Crystal & Symmetry & System & Theory & Remark & Result \\
\hline
amorphous SiO2 with 4.1 OH per nm² & - & reaction O-H* + MoF6 → O-MoF5* + HF at a full inhibitor layer of (dimethylamino)trimethylsilane (bound by SiMe3(NMe2) + H* → SiC3H9* + C2H7N; 2.8 per nm²), 1.45 nm² cell & r2SCAN+rVV10 & one patch of a glass that a learned potential made; the slab has a lower form & H–F distance of the forming or breaking bond in the activated complex 1.05 Å; Mo–O distance of the forming or breaking bond in the activated complex 2.02 Å; O–H distance of the forming or breaking bond in the activated complex 1.31 Å; Mo–F distance of the forming or breaking bond in the activated complex 2.24 Å \\
wurtzite-structure GaN containing 12.5 at.% calcium and 12.5 at.% titanium relative to total cations & - & fully relaxed, one Ga$_{36}$Ca$_6$Ti$_6$N$_{48}$ SQS, uniform switching through the layered hexagonal (P6_3/mmc) structure & GGA-PBEsol & not checked against measurements & polarization switching barrier 277.2 meV per formula unit; reaction energy of polarization switching, E$_{final}$ − E$_{initial}$, without dopant rearrangement -2.4 meV per formula unit; c-axis spontaneous polarization, half the polarization change on switching 124.1 μC/cm² \\
otherwise clean Si(001) surface in its 2×1 reconstruction under −3.0% in-plane strain & - & reaction H* + H* → H2(g) (recombinative desorption) at the two atoms of one dimer (Si-H and Si-H), 2.22 nm² surface cell & transition-state theory on HSE06-D3(BJ)//r2SCAN+rVV10 & r2SCAN+rVV10 missed its lab check on barriers & log10 of the rate constant in s⁻¹ at 400 °C -4.1; log10 of the rate constant in s⁻¹ at 600 °C 0.0; log10 of the rate constant in s⁻¹ at 800 °C 2.5; log10 of the rate constant in s⁻¹ at 1000 °C 4.2 \\
aminated monoclinic HfO$_2$(001), with 3.8 bridging NH$_2$ and 3.8 bridging OH per nm² & - & etch step *Hf + *NH2 + HF(g) + NH3(g) → *Hf-F + NH3(g) + NH3(g) (HF turning NH2 into NH3, with NH3 as the proton's relay), 1.06 nm² surface cell & r2SCAN+rVV10 & the surface is metastable, as it has a lower form & r(Hf-F) at the TS, bond formed 2.08 Å; N-H distance at the transition state (a bond that the reaction forms, shorter of two) 1.05 Å; N-H distance at the transition state (a bond that the reaction forms, longer of two) 1.54 Å; fluorine-hydrogen distance in the transition-state geometry, for the bond that breaks 1.61 Å; nitrogen-hydrogen distance in the transition-state geometry, for the bond that breaks 1.14 Å; N–Hf distance at the saddle point, shorter of two bonds broken by the reaction 2.32 Å \\
gas-phase reaction Ge(OiPr)4 + H2O → Ge(OH)(OiPr)3 + iPrOH & - & - & ωB97M(2)//PBE0-D3(BJ) & not checked against measurements & molar enthalpy of reaction, Δ_rH_m, at 298 K 8.9 kJ mol⁻¹ \\
TiN(111), with a full layer of NH in the places of the next N & - & N atom (in C6H18HfN3; bonded to 2 C and Hf; accepting an H bond from N; one of 3 alike) of the adsorbed product of the step N-H* + Hf(NMe2)4 → N-Hf(NMe2)3* + HNMe2, coverage 1.08 per nm² & RPBE ΔSCF on r2SCAN+rVV10 geometries & its lab check passed, but had no case like this; an idealized termination; the product may have lower forms; the hole is probably overscreened in this small cell & N 1s core-level binding energy (CLBE, Fermi-level reference, aligned to one measured peak) 397.94 eV; N 1s BE shift from the substrate signal 0.73 eV \\
amorphous In-Ga-Zn oxide (In:Ga:Zn = 1:2:1) & - & Zn atom (bonded to 4 O at 1.96 to 2.06 Å), defect-free, quenched sample 2 & HSE06 on r2SCAN geometries & such values missed their lab check; a learned potential made the glass & ⁶⁷Zn C_Q 16.7 MHz \\
the aqueous cleavage of the Si-Si bond of SiH2(SiH3)-SiH3 (a cluster model of silicon) by H3PO4 & - & 3 further explicit waters, etchant at 1 mol/L, direct path with no adduct & ωB97M-V/C-PCM//B3LYP-D4 & this method missed its lab check & ΔG(separated reactants → reactant complex) at 25 °C 37.5 kJ mol⁻¹; transition-state free energy relative to infinitely separated reactants at 25 °C (Si–O bond forms as Si–Si bond breaks, with 2 H transfers) 138.4 kJ mol⁻¹; relative Gibbs energy of the post-reaction complex (25 °C, separated reactants as zero) -45.1 kJ mol⁻¹ \\
vapor-phase conversion of RhCl(PF3)2 into RhH(NH2)Cl(PF3)2 via NH3 oxidative addition & - & - & ωB97M-V//ωB97X-D3(BJ) & this method missed its lab check on activation energies & activation enthalpy ΔH‡ at 298 K for the singlet pathway from isolated reactants 52.5 kJ mol⁻¹ \\
interstitial H in amorphous Ga-Zn oxide (Ga:Zn = 1:1) & - & Fermi level at the conduction band minimum, against ½H2 & HSE06 (relaxed in HSE06) & a learned potential made the glass; not checked against measurements & standard deviation among samples of the formation energy at the energetically most favorable site, charge +1 0.07 eV; between-sample standard deviation of the formation energy at the energetically most favorable site for charge -1, with the -1 state restricted to the hydride 0.31 eV \\
interstitial H near the interface of amorphous HfO2 on amorphous Al2O3 & - & 0.3 Å into the amorphous Al2O3 from interface 2, bonded to 1 O at charge +1, bonded to 2 Hf at charge -1 & HSE & one site in one model & net magnetic moment (spin only) in charge state -1 0.00 μB; shortest interatomic distance from the H atom to a bonded neighbour, Hf, charge state -1 1.9 Å; IAO charge of the H atom, charge state -1 -0.25 e \\
the reaction AlH(CH3)2Cl* → Al(CH3)2Cl* + H* on Al-terminated Al3Ti(110) & - & - & harmonic transition-state theory on r2SCAN+rVV10//rev-vdW-DF2 & the same calculation in rev-vdW-DF2 missed its lab check on barriers; no saddle was found on the path & log10 k$_{fwd}$ (s⁻¹) at 200 °C 10.9; log10 k$_{fwd}$ (s⁻¹) at 300 °C 11.5; log10 k$_{fwd}$ (s⁻¹) at 400 °C 11.9 \\
amorphous In-Zn oxide (In:Zn = 1:5) & - & O atom (bonded to 4 Zn; 3.12 Å from the defect) at an O vacancy holding one H (charge +1; as H on metal; the missing O was bonded to 4 Zn; nearest metals Zn at 1.9 Å, Zn at 2.0 Å, Zn at 2.0 Å, Zn at 2.8 Å and Zn at 3.1 Å) & HSE06 on r2SCAN geometries & such values missed their lab check; a learned potential made the glass & ¹⁷O quadrupolar coupling constant C_Q 3.54 MHz \\
amorphous Ta$_2$O$_5$ surface bearing 4.7 OH groups per nm² & - & reaction O-H* + Ru(dmpd)2 → O-Ru(dmpd)* + Hdmpd (Ru(dmpd)2 = bis(2,4-dimethylpentadienyl)ruthenium), 1.27 nm² supercell & r2SCAN+rVV10 & one patch of a glass that a learned potential made; the slab has a lower form & q$_{Bader}$ of the reacting O atom at the transition state -1.23 e; q$_{Bader}$ of the reacting H atom at the transition state 0.37 e; q$_{Bader}$ of the reacting Ru atom at the transition state 0.81 e \\
Ru & P63/mmc & (10-10) surface, unreconstructed, terrace ending in a close pair of planes & r2SCAN+rVV10 on rescaled PBEsol geometries & not checked against measurements & surface energy 3.55 J/m^2 \\
bare RuAl (110) substrate & - & surface Ru atom (bonded to 6 Al and 4 Ru, and to Sn of the adsorbate; level with the adsorbate-free surface's top heavy atom) beside reacted Sn(NMe2)4 (split into C6H18N3Sn (on Al and Ru) and C2H6N (on Al and Ru)), θ = 1.00 nm⁻² & r2SCAN on r2SCAN+rVV10 geometries & other products may be lower & Bader atomic charge q(Ru) in the electronic ground state -2.04 e; Bader charge on core-ionised Ru, counting the hole's positive charge -1.90 e \\
bare amorphous InGaZnO4 & - & Ti atom (in C6H18N3Ti; bonded to 3 N, and to O of the surface) of reacted Ti(NMe2)4 (split into C6H18N3Ti (on O and Zn) and C2H6N (on Ga)), coverage 0.86 per nm² & r2SCAN ΔSCF on r2SCAN+rVV10 geometries & not checked against measurements; one small patch, and a learned potential made the glass; other products may be lower; less sure for a transition metal in a compound & initial-state part of the Ti 2p3/2 shift (relative to Ti bonded to 4 N in gaseous Ti(NMe2)4) 2.99 eV \\
Al4Ca & I4/mmm & Al on Ca's site & r²SCAN & - & relaxation volume in a 180-site supercell -2.2 Å^3; nearest defect atom–Al distance 2.90 Å; Δr(Al), displacement of the defect atom from the site centre 0.65 Å \\
Li2AgSn & F-43m & (111) top surface, current along [10-1], single crystal with fully diffuse surfaces & r2SCAN + a Boltzmann size-effect model & not checked against measurements; its bulk resistivity comes from a calculation that missed its lab check & ρ$_{film}$ (5 nm, 295 K) 21.6 micro-ohm cm; ρ$_{film}$ (10 nm, 295 K) 15.3 micro-ohm cm; ρ$_{film}$ (20 nm, 295 K) 12.0 micro-ohm cm \\
α-aluminum(III) oxide & - & Fe$_{\mathrm{Al}}$, minimum-energy configuration at every charge state & HSE & the supercell may bias an open shell's anisotropy; not checked against measurements & (0/-1) charge transition level above the VBM at -1.5% hydrostatic volume change 4.297 eV; (0/-1) charge transition level above the VBM at +1.5% hydrostatic volume change 4.170 eV; (0/-1) charge transition level above the VBM at -2% biaxial strain in the (001) plane 4.307 eV; (0/-1) charge transition level above the VBM at +2% biaxial strain in the (001) plane 3.921 eV; defect level E(0/-1) − E$_v$ in the most stable orientation, uniaxially stressed along [100] to -1% strain 4.238 eV; defect level E(0/-1) − E$_v$ in the most stable orientation, uniaxially stressed along [100] to +1% strain 4.173 eV \\
cyclic adsorbate cyclo[CH(CH$_2$CH$_3$)CH$_2$CH$_2$CH$_2$CH$_2$] on a Co(0001) slab & - & - & detailed balance with unit sticking on r2SCAN+rVV10//rev-vdW-DF2 & the same calculation in rev-vdW-DF2 missed its lab check on binding energies & log10(k$_d$/s⁻¹) for desorption at 200 °C 7.8; log10(k$_d$/s⁻¹) for desorption at 300 °C 9.3; log10(k$_d$/s⁻¹) for desorption at 400 °C 10.3 \\
wolfram & Im$\bar{3}$m & He$_{\mathrm{i}}$, most stable position, He coordination: 4 W & r²SCAN & rough, from a coarse k-mesh & relaxation volume 5.5 Å^3 \\
hydrogenated amorphous silicon carbonitride (a-SiCN:H, 39 at.% H, Si$_{36}$N$_{22}$C$_{28}$H$_{54}$ cell) & - & reaction Si-CH3 + H2S → Si-SH + CH4 of one molecule with one Si-CH3 bond, at one 1.88 Å Si–C linkage selected for a low-energy saddle point, target Si bonded to 1 N and 3 C, leaving C to 3 H and 1 Si, with Si–C–X angles of 106°, 112° and 116° & rev-vdW-DF2 on r2SCAN+rVV10 geometries & the same calculation in r2SCAN+rVV10 missed its lab check on reaction energies; the glass is a bond-switching model & net reaction energy (zero at infinitely separated molecule and glass, byproduct evolved as free gas, exothermic negative) -0.85 eV \\
wurtzite Al0.75Sc0.25N with Zn on 4.17% of the cation sites and Si on 4.17% of the cation sites & - & stress-free, one quasi-random Al32Sc12Si2Zn2N48 cell, single domain & r²SCAN & not checked against measurements & elastic modulus C11 326 GPa; elastic modulus C12 144 GPa; elastic modulus C13 126 GPa; elastic modulus C33 252 GPa; elastic modulus C44 102 GPa \\